Simulation summary

- clean Mo(110) surface, C atom (in CH3; bonded to 3 H, and to 3 Mo of the surface) of reacted SiMe3F (split into C2H6FSi (on Mo) and CH3 (on Mo)), surface coverage 0.89 nm⁻²: r2SCAN ΔSCF on r2SCAN+rVV10 geometries (remark: its lab check passed, but had no case like this; other products may be lower) C 1s BE (vs. E$_F$, one-point calibration to experiment) 284.16 eV